When a C atom (in a molecule with no bond to the surface; bonded to H, C and 2 Co) of intact adsorbed dicobalt hexacarbonyl tert-butylacetylene on amorphous SiO2 with 4.1 Si-CH3 per nm² (coverage 0.69 per nm²) is calculated with r2SCAN ΔSCF on r2SCAN+rVV10 geometries (remark: its lab check passed, but had no case like this; one small patch, and a learned potential made the glass), the C 1s binding energy (referenced to the vacuum level of the adsorbate-free surface, calibrated to one measured line) is 289.12 eV.
When gaseous SnCl(OH)3 (name: chlorotrihydroxotin) is calculated with ωB97M-V//ωB97X-D3(BJ), the weight of O-centered 2p orbitals in the vertical-ionization hole orbital is 89 %, the weight of Cl-centered 3p orbitals in the vertical-ionization hole orbital is 10 % and the r.m.s. radius of the orbital that loses an electron on vertical ionisation is 1.9 Å.
We ran ωB97X-D3(BJ) on the vapor-phase conversion of MoO₂Cl₂ and Al(C₂H₅)₃ into MoO₂(C₂H₅)Cl and Al(C₂H₅)₂Cl by exchange of ligands and found that its Mo–Cl bond distance (reacting bond, first reactant) is 2.24 Å, its first-reactant Mayer bond order for the Mo–Cl bond that undergoes reaction is 1.00, its atomic charge of Mo in the first reactant from Hirshfeld population analysis is 0.89 e, its Al–C bond length (reacting bond, second reactant) is 1.96 Å, its Mayer bond index for the Al-C bond that reacts in the second reactant is 1.03 and its Hirshfeld charge on Al in the second reactant is 0.57 e.
When a single Hf atom on free-standing graphene with an O-doped divacancy (4 rim C atoms replaced by O) is calculated with rev-vdW-DF2 on r2SCAN+rVV10 geometries (remark: the same calculation in r2SCAN+rVV10 missed its lab check; a lower state that displaces an atom of the sheet isn't counted), the maximum binding energy over all sites, relative to the free atom (positive = bound) is 5.66 eV and the energy change from an adatom on the pristine sheet to the most stable site is -4.04 eV.
When randomly located silicon vacancy defects (V_Si) in orthorhombic titanium monosilicide (Pnma, #62) (6.2 defects per 100 lattice sites, i.e. 12% of the Si sublattice) is calculated with r2SCAN on PBEsol geometries, the approximate percentage of the projected density of states at EF on Ti atoms is 97 % and the approximate percentage of the projected density of states at EF on Si atoms is 3 %.
When an O atom (bonded to 1 In and 2 Ga; 2.92 Å from the defect) at an O vacancy holding two H (charge 0; as two H on metals; the missing O was bonded to 2 In and 2 Zn; nearest metals Zn at 1.8 Å, Zn at 2.0 Å, In at 2.2 Å, Ga at 3.4 Å and Ga at 3.5 Å) in a-InGaZnO₄ (cooling rate 270 K/ps) is calculated with r2SCAN meta-GGA (remark: not checked against measurements; a learned potential made the glass; includes a lasting rearrangement of the glass; with the core hole its sign may differ), the initial-state contribution to the O 1s binding energy shift from the average over O atoms in the defect-free film is 0.52 eV and the O 1s binding energy shift without final-state effects, relative to the same atom in the absence of the defect is -0.41 eV.
When the gas-phase reaction MoI → Mo + I is calculated with a collision-limit estimate on CCSD(T)//PBE0-D3(BJ) (remark: not checked against measurements), the log10(k∞,max/s⁻¹) at 200 °C is -13.4, the log10(k∞,max/s⁻¹) at 300 °C is -8.6 and the log10(k∞,max/s⁻¹) at 400 °C is -5.3.
We ran HSE06 hybrid DFT on normal O site near the interface of an amorphous Al₂O₃ film on amorphous In₃GaZn₂O₈ (3.9 Å into the amorphous In3GaZn2O8 from interface 1, total charge +1, reaction: O-H → H on another O, sought towards the channel's middle) (remark: one path at one site in one model; may include a change elsewhere in the stack; more than one step, with one saddle converged; the products have a lower arrangement; not checked against measurements) and found that its ETS − EFS is 0.33 eV.
We ran r2SCAN meta-GGA on (100) cleavage of cubic tantalum(III) nitride (Fm3̄m, #225) (separated between two adjacent mixed Ta–N layers, originally 2.20 Å apart) (remark: in r2SCAN the structure is unstable, or nearly so, even before it's strained; r2SCAN probably overstates the clean faces' magnetism) and found that its maximum local magnetic moment at large rigid separation is 0.14 μ_B.
We ran ωB97M-V//ωB97X-D3(BJ) on the gas-phase DEA pathway of CrO₂Cl(NH₂) with CrO₂Cl⁻ as the ionic fragment and NH₂ as the neutral fragment (remark: not checked against measurements; unsure, as CCSD(T) disagrees; the double hybrid and the other functionals disagree) and found that its thermodynamic energy threshold E_thr at 0 K is -0.92 eV.
When skutterudite NiSb₃ (after r2SCAN structural relaxation) is calculated with r2SCAN + Boltzmann transport with a constant mean free path (remark: not checked against measurements), the transverse Lorentz-force magnetoresistance Δρ/ρ (mean over three axes, B × MFP = 100 T nm) is 3.7 %, the transverse Lorentz-force magnetoresistance Δρ/ρ (mean over three axes, B × MFP = 1000 T nm) is 49 %, the longitudinal orbital MR (three-axis average, field × mean free path = 100 T nm) is 1.4 % and the longitudinal orbital MR (three-axis average, field × mean free path = 1000 T nm) is 16 %.
When a ruthenium interstitial defect in monoclinic hafnium dioxide (charge +3, spin 1/2, about Ci symmetry, nucleus: Ru with 6 O at 1.98 to 2.18 Å and 2 Hf at 2.58 Å, part of the defect and with the most spin) is calculated with r2SCAN on HSE06 geometries (remark: transition-metal guests' couplings missed their lab check; the orbital term is left out, and may be large), the isotropic HFCC of ¹⁰¹Ru is 88.0 MHz and the axial component b of the ¹⁰¹Ru hyperfine tensor (A∥ = A_iso + 2b) is 31.5 MHz.
When the reaction CH2CHNH* → CH2CHN* + H* on Al/Ni-terminated NiAl(110) is calculated with optB88-vdW//rev-vdW-DF2 (remark: not checked against measurements), the reaction energy relative to isolated adsorbed species, without coadsorbate interactions is -0.14 eV.
When the gas-phase ion-pair formation e⁻ + PPhCl2 → PPhCl⁺ + Cl⁻ + e⁻ is calculated with ωB97M-V//ωB97X-D3(BJ) (remark: not checked against measurements), the thermodynamic energy threshold E_thr at 0 K is 7.16 eV.
We ran ωB97X-D3(BJ) on gaseous MoCl4I⁺ (singlet, cation of: tetrachloroiodomolybdenum) (remark: a ground state's spin is unsure) and found that its Mo–Cl distance (center to ligand) is 2.214 Å, its distance between the molybdenum and iodine atoms is 2.445 Å, its Cl-Mo-Cl bond angle (min.) is 86 degrees, its max. bond angle Cl-Mo-Cl is 150 degrees and its ∠Cl–Mo–I is 105 degrees.
When the 180° wall between polar domains on the (101̄0) plane of wurtzite ZnO (zigzag inversion domain boundary of IDB* type, (0001) biaxial strain of -4%) is calculated with r2SCAN+rVV10 (remark: not checked against measurements), the σDW is 238 mJ/m², the domain-wall migration barrier per unit area is 410.4 mJ/m², the critical field for barrierless motion of the entire domain wall at 0 K is 27 MV/cm and the domain-to-domain polarization change, ΔP is 207.7 μC cm⁻².
We ran a collision-limit estimate on r2SCAN-D4//PBE0-D3(BJ) on the gas-phase reaction GaBr3(SMe2) → GaBr3 + Me2S (remark: not checked against measurements) and found that its log10(k∞,max/s⁻¹) at 200 °C is 6.2, its log10(k∞,max/s⁻¹) at 300 °C is 8.3 and its log10(k∞,max/s⁻¹) at 400 °C is 9.8.
We ran r2SCAN on r2SCAN+rVV10 geometries on a surface Ir atom (bonded to 9 Ir, and to Ga of the adsorbate; level with the adsorbate-free surface's top heavy atom; one of 3 alike) beside reacted GaMe3 (split into CH3Ga (on Ir) and 2 × CH3 (on Ir)) on bare Ir(111) (coverage 0.98 per nm²) (remark: other products may be lower) and found that its Bader charge on Ir in the ground state is -0.22 e and its final-state Bader charge of Ir, including the core-hole charge is -0.35 e.
When the aqueous reaction Si(CH3)(OCH3)2(CH2OC(O)(C(CH3)(=CH2))) + H2O → Si(OH)(CH3)(OCH3)(CH2OC(O)(C(CH3)(=CH2))) + CH3OH (pure water as a continuum only, non-dissociated solutes at 1 mol/L) is calculated with LC-ωPBE-D3(BJ)/SMD//B3LYP-D4 (remark: checked against only a few measurements), the Gibbs free energy of reaction at 25 °C is -9.4 kJ mol⁻¹.
When the gas-phase reaction MgBr → Mg + Br is calculated with ωB97M(2)//PBE0-D3(BJ) (remark: not checked against measurements), the bond dissociation enthalpy at 298 K is 255.4 kJ mol⁻¹.
We ran DFT (PBEsol) on the band of the antisymmetric C-H stretch of CH2 bonded to C and N (2 modes per cell) at the reacting site after the step Ge-H* + Hf(NEtMe)4 → Ge-Hf(NEtMe)3* + HNEtMe on H–Ge(100)(2×1) with one Ge–H bond per dimer atom (slab model with a cell area of 1.3 nm²) (remark: not checked against measurements; the product may have lower forms; rough, from few k-points) and found that its per-cell infrared absorption intensity summed over x and y in the surface plane is 120 km/mol.
When a single N-for-O substitution in an amorphous oxide with cation composition In:Ga:Zn = 3:1:2 (original O-site coordination: 1 Ga + 3 In at 1.95, 2.08, 2.19 and 2.27 Å, respectively) is calculated with r2SCAN meta-GGA (remark: a learned potential made the glass; not checked against measurements, and a related check on crystals missed; the RPA puts such levels lower in energy; one site in one model), the transition level (+1/−1) below Ec is 0.41 eV.
When single Ru atom on Se-deficient freestanding monolayer 1H-WSe₂, one Se atom removed from the top surface (transition-state structure for through-plane migration across the sheet) is calculated with r2SCAN+rVV10, the E_def of the sheet is 5.96 eV.
We ran r2SCAN-D4//ωB97X-D3(BJ) on the gas-phase dissociative ionization e⁻ + Pt(CO)2(CNMe) → Pt(CO)2⁺ + CNMe + 2 e⁻ (CNMe: methyl isocyanide) (remark: not checked against measurements) and found that its thermodynamic energy threshold E_thr at 0 K is 10.71 eV.
We ran r2SCAN + Boltzmann transport on tetragonal Pd₂Be (I4/mmm, #139) (remark: this method missed its lab check) and found that its electron mean free path λ along a at 295 K, from the ρλ product and the phonon-limited resistivity is 29.7 nm, its phonon-limited electron mean free path at 295 K along the c axis, calculated as ρλ divided by the phonon-limited resistivity is 21.0 nm, its current-weighted electron MFP along a at 295 K is 32.5 nm and its current-weighted average electronic mean free path in the c direction at 295 K is 22.6 nm.
We ran r2SCAN+rVV10 on the removal of one surface atom as CuH(g) on Cu(100) surface carrying 11.8 adsorbed hydrogen atoms per nm², with no termination before adsorption (in-plane supercell area: 1.01 nm2) (remark: not checked against measurements; an upper bound) and found that its ΔE_rem (minimum over sites found, any ligands supplied by the surface) is 3.93 eV.
We ran ωB97M-V//ωB97X-D3(BJ) on the gas-phase dissociation Mo(tBu)F5⁻ → Mo(tBu)F4 + F⁻ (remark: not checked against measurements) and found that its ΔE_diss(0 K) is 3.40 eV.
We ran HSE06 hybrid DFT on a Si dangling bond (backed by two C and one N) near the interface of nitrided SiO2 on 4H-SiC(11-20) (0.6 Å into the 4H-SiC from interface 1, total charge 0, reaction: Si• + HF → Si-F + H) (remark: one path at one site in one model; the products have a lower arrangement; not checked against measurements) and found that its final-state energy, EFS, with the bare neutral dangling bond and HF in the gas phase as the energy zero is -0.19 eV.
We ran r2SCAN+rVV10//rev-vdW-DF2 on SiH₂N(CH₃)₂(ads) on the mixed Si–Ti termination of C54-TiSi₂(131) (unit cell edges a < b < c) (remark: the same calculation in rev-vdW-DF2 missed its lab check) and found that its formation energy referenced to gas-phase CH₄, NH₃, SiH₄ and H₂ is -0.56 eV.
We ran CCSD(T)//ωB97X-D3(BJ) on the dissociative attachment process e + CHFBrI → H⁻ + CFBrI in the gas phase (remark: not checked against measurements) and found that its thermodynamic energy threshold E_thr at 0 K is 3.33 eV.
When an isolated pair of neutral Be and P atoms (lowest electronic state found, head-on collision, by centre-of-mass energy) is calculated with scalar-relativistic Hartree-Fock (remark: not checked against measurements), the minimum interatomic separation R_min in a collision at 1000 eV is 0.2503 Å and the minimum interatomic separation R_min in a collision at 3000 eV is 0.1325 Å.
We ran ωB97M-V//ωB97X-D3(BJ) on the gas-phase dissociation CuCl(NH2)⁺ (rearranged) → CuCl + NH2⁺ (remark: not checked against measurements; the double hybrid and the other functionals disagree) and found that its ΔE_diss(0 K) is 4.34 eV.